DFT results

Co (No. 194), Sᵢ center, ferromagnetic, most stable site, S next to 7 Co | RPBE | shortest S-Co interatomic distance 2.00 Å | distance from S to the nearest ideal Co lattice site 1.50 Å